Within PET-OMAD-S (machine-learned potential), Al2As2InP (P3m1) is found to have a volume of 24 Å³/atom.
cubic Br3CsSn (Pm-3m) (P = 0.5 GPa) was studied in PBE+D3, where its volume equals 39 Å³/atom.